r²SCAN+rVV10//rev-vdW-DF2 predicts that WBr4 adsorbed on Si-terminated tetragonal WSi2(112) (remark: the same calculation in rev-vdW-DF2 missed its lab check; the surface itself rearranges) has an adsorption energy (negative values indicate binding) of -3.07 eV and an energy of formation from W(s), HBr(g) and H<sub>2</sub>(g) of -3.46 eV.
scalar-relativistic ωB97M-V gives an isolated neutral Al–Tc atom pair (lowest electronic state found, relative to the separate atoms) (remark: not checked against measurements) an interaction energy at a separation of 1.1 Å of 62.19 eV, an interaction energy at a separation of 1.2 Å of 39.79 eV, an interaction energy at a separation of 1.3 Å of 25.28 eV, an interaction energy at a separation of 1.4 Å of 15.85 eV, an interaction energy at a separation of 1.5 Å of 9.424 eV and an interaction energy at a separation of 1.6 Å of 5.212 eV.
r2SCAN predicts that a regular Si-O bond near the interface of nitrided SiO2 on 4H-SiC(11-20) (0.7 Å into the amorphous SiO2 from interface 1, total charge 0, reaction: Si-O + H2 → Si-H + H-O) (remark: one path at one site in one model; only H's modes are counted; not checked against measurements) has a ZPE correction to the forward barrier (H) of 0.025 eV, a forward-barrier shift from zero-point motion with deuterium of 0.018 eV, a ZPE correction to the reverse activation energy (H) of -0.140 eV, a zero-point correction to the reverse barrier with deuterium of -0.099 eV, a reaction ZPE change, products minus reactants, with ¹H of 0.165 eV and a ΔE<sub>ZPE</sub> (reaction, D) of 0.117 eV.
transition-state theory on r²SCAN+rVV10 predicts that the reaction O-Hf(C5H5)(NMe2)2* + H2S → O-Hf(C5H5)(NMe2)(SH)* + HNMe2 (co-reactant's ligand exchange; following O-H* + HfCp(NMe2)3 → O-Hf(C5H5)(NMe2)2* + HNMe2; the grafted Hf is bonded to one O of the surface) on alpha-cristobalite SiO<sub>2</sub> (101) surface, single silanol coverage 4.9 /nm² (1.63 nm² cell) (remark: this method missed its lab check on barriers; a lower path may exist) has a log10 k<sub>ads</sub>→TS (k in s⁻¹) at 300 °C of 7.6 and a log10 k<sub>ads</sub>→TS (k in s⁻¹) at 400 °C of 8.4.
RPBE//r²SCAN+rVV10 gives the reaction Sn(HCOO)4* + 4 H* (on O) → Sn vacancy holding 4 H + Sn(HCOO)4(g) at a top Sn atom (originally bonded to 5 O) on clean SnO<sub>2</sub>(110) (rutile) (1.29 nm² cell) (remark: not checked against measurements; a state may be metastable; sensitive to the slab's thickness; the last uptake includes an O atom's return to its site) an E<sub>des</sub> of the etch product of 0.40 eV.
ωB97X-D3(BJ) gives the transition state of the gas-phase ligand exchange IrF6 + Al(CH3)3 → Ir(CH3)F5 + Al(CH3)2F (quartet path, step 2 of 2) a scissile Ir–F bond distance of 2.35 Å, a MBO of the Ir–F bond that breaks in the reaction of 0.20, a scissile Al–C bond distance of 4.15 Å, a MBO of the Al–C bond that breaks in the reaction of 0.00, a r(Ir–C) for the bond made in the reaction of 2.78 Å and an Ir-C Mayer bond order (bond formed by the reaction) of 0.39.
PBEsol ΔSCF on r²SCAN+rVV10 geometries gives a surface Si atom (bonded to 3 Si, and to Cl of the adsorbate; 0.3 Å below the adsorbate-free surface's top heavy atom; one of 4 alike) beside reacted SnCl4 (split into Cl2Sn (on Si) and 2 × Cl (on Si)) on bare Si(100) slab with p(2×2) dimer buckling (coverage 0.85 per nm²) (remark: its lab check passed, but had no case like this; other products may be lower) a Si 2p3/2 core ionization energy (relative to the vacuum level of the surface with no adsorbate, calibrated using one experimental peak) of 105.13 eV and a ΔE<sub>B</sub>(Si 2p3/2) relative to the substrate line of 0.79 eV.
r2SCAN predicts that the H<sub>i</sub>–F<sub>O</sub> complex in zircon (ZrSiO<sub>4</sub>) (charge -1, C1 symmetry, local vibrational mode: the highest of 4, mainly a stretch of Si-H) (remark: a nearby empty level may soften the modes too much) has a 1D anharmonic fundamental frequency along this mode of 2217 cm^-1, a first-overtone band position including anharmonicity of 4374 cm^-1, an anharmonic fundamental frequency with H replaced by D of 1606 cm^-1, an anharmonic H/D frequency ratio of 1.380 and an anharmonic frequency shift relative to the harmonic value of -2.7 %.